Formula  Functional  Remark  Activation barrier from the adsorbed reactant [eV]
dissociation of adsorbed NbF4 into NbF3* and F* on Si-terminated NbSi2(10-12)  RPBE//rev-vdW-DF2  the surface itself rearranges  0.63